Calculated properties

DFT (r2SCAN) predicts that Zr2Be2SiB (Pmmn) has an electrical resistivity of a square nanowire 8 nm wide at room temperature (r2SCAN) of 25.2 uOhm cm.

DFT (r2SCAN) predicts that Ga2GeS5 (C2) has a theoretical smallest direct gap of 2.45 eV.